Simulation summary

| formula | symmetry | functional | mean atomic volume [Å3/atom] |
|---|---|---|---|
| ThS2Br2 | C2/m, no. 12 | r²SCAN+rVV10 | 31 |